Computed values

short-circuited Ta(110)/ZrO2(001)/Ta(110) capacitor with a polar Pca2_1 film, monodomain film of 8 cation layers, body-centered cubic tantalum strained to match it, abrupt interfaces, cubic fluorite as the nonpolar reference
functional: r²SCAN+rVV10
remark: not checked against measurements
out-of-plane electric field E_film (negative if opposed to the polarization P): 1.2 MV/cm

a shorted capacitor of polar (Pca21) Hf0.5Zr0.5O2 (111) between Ru(0001) electrodes, 6 cation planes thick, ordered alloy, at -1% biaxial strain, hcp Ru strained to fit the film, abrupt single-domain model, polarization counted from cubic fluorite
functional: PBEsol on r²SCAN+rVV10 geometries
remark: not checked against measurements
out-of-plane electric field E_film (negative if opposed to the polarization P): 1.4 MV/cm